| Crystal | Case | Method | Mo–Zr NN distance [Å] |
|---|---|---|---|
| Mo-substituted ZrSi2(021) (Si-terminated, one Si → Mo, site depth 5.3 Å) | lattice constants c < a < b, Mo shifts off the site in the relaxed structure | rev-vdW-DF2 | 2.86 |